compound, symmetry, system, theory, remark, maximum zone-center phonon frequency (no LO-TO splitting) [1/cm], experiment
cubic Si, Ia-3, (001) in-plane biaxial strain of +1%, SCC-DFTB (tight binding), without LO-TO splitting, 462, unstrained Si (Fd-3m): highest zone-centre phonon = 520 cm⁻¹ (Raman scattering)
trigonal Al3As5Ga3Sb, P3m1, "(0001) plane strained biaxially by +2%, remaining dimensions unchanged", PET-OMat-S (machine-learned potential), without LO-TO splitting, 352, -
VTa2MoSi8, P4/mmm, -, PET-OMat-S (machine-learned potential), without LO-TO splitting, 395, -
tetragonal ordered Ge0.75Si0.25, P-4m2, "+2% strain along the [001] axis, no transverse cell relaxation", r²SCAN, without LO-TO splitting, 397, -